When MgPb4Se3S2 (space group #1) is calculated with WC (remark: doubtful: it includes the strain energy of another functional's geometry), the ΔE_mix vs. I4 Pb4MgS5 and I4 Pb4MgSe5 is 3.901 meV atom⁻¹.